- Li$_3$CuS$_2$ (No. 224): HSE06 calculated electronic band gap 2.71 eV
- BaAg$_4$TeSe$_2$ (No. 166): HSE06 calculated electronic band gap 0.43 eV
- HgRh$_2$O$_4$ (No. 227): HSE06 calculated electronic band gap 2.07 eV
- LaRhZn$_2$ (No. 62): r2SCAN calculated electronic band gap 0.00 eV
- P2O2F4 (P21): HSE06 calculated electronic band gap 6.83 eV
- α-dysprosium(III) sulfide: PBE (remark: 4f levels left out) calculated electronic band gap 0.60 eV; vs measured: band gap = 1.77 eV (orthorhombic)
- CsCr$_3$Bi$_5$ (No. 38): r2SCAN calculated electronic band gap 0.00 eV
- NaInSe$_2$ (No. 166): r2SCANh calculated electronic band gap 2.02 eV
- Cs$_2$SiH$_6$ (No. 225): HSE06 calculated electronic band gap 3.42 eV
- ferroelectric KDA: HSE06 calculated electronic band gap 6.06 eV
- Cs$_2$CaF$_4$ (No. 139): PBE calculated electronic band gap 6.10 eV
- CuBr3 (P-1): rev-vdW-DF2 calculated electronic band gap 0.00 eV
- USbN (No. 129): r2SCAN calculated electronic band gap 0.00 eV
- scandium aluminate (No. 148): HSE06 calculated electronic band gap 6.37 eV
- Ba$_2$CeUO$_6$ (No. 12): r2SCAN+U calculated electronic band gap 1.09 eV
- Ba$_2$ZrGeO$_6$ (No. 225): DD-r2SCANH with spin-orbit coupling calculated electronic band gap 6.55 eV
- barium metaphosphate (No. 122): HSE06 calculated electronic band gap 6.95 eV
- AgHgSCl (No. 55): HSE06 calculated electronic band gap 2.31 eV
- RbNaTiO$_3$ (No. 63): r2SCAN calculated electronic band gap 4.08 eV
- CrVO4-type aluminium phosphate: PBE0 calculated electronic band gap 8.06 eV; vs measured: AlPO4 (phase not stated): optical gap = 8.1 eV
- RbI$_2$Cl (No. 62): PBE calculated electronic band gap 2.02 eV
- BaLuCuTeS2 (Cmcm): HSE06 calculated electronic band gap 1.33 eV
- PdF4 (I-4): r2SCAN calculated electronic band gap 1.22 eV
- NbI$_2$Br$_2$ (No. 12): HSE06 calculated electronic band gap 0.58 eV
- double perovskite Ba$_2$YOsO$_6$: PBE calculated electronic band gap 0.07 eV
- Y$_2$MgS$_3$F$_2$ (No. 139): r2SCAN calculated electronic band gap 1.18 eV
- LiAl(CO3)2 (R-3): HSE06 calculated electronic band gap 6.80 eV
- BaAu2Se2 (Fmmm): HSE06 calculated electronic band gap 1.36 eV
- Tb2(O2)3 (R-3c): r2SCAN (remark: 4f levels left out) calculated electronic band gap 4.02 eV
- BaNiP$_2$ (No. 63): HSE06 with spin-orbit coupling calculated electronic band gap 1.20 eV
- CeLi2Se3 (Cmmm, no. 65): HSE06 calculated electronic band gap 1.44 eV
- Rb$_2$PdS$_2$ (No. 71): HSE06 calculated electronic band gap 2.27 eV